{"formula": "silanol-terminated SiO₂(101) in the α-cristobalite structure, α_OH = 4.9 OH/nm² (single silanols only)", "case": "reaction O-H* + RuCpEt(CO)2 → O-Ru(C5H5)(CO)2* + C2H6 (first ligand exchange), 1.63 nm² surface cell", "xc": "r2SCAN+rVV10", "d(Ru-O) of the new bond, product [angstrom]": 2.11}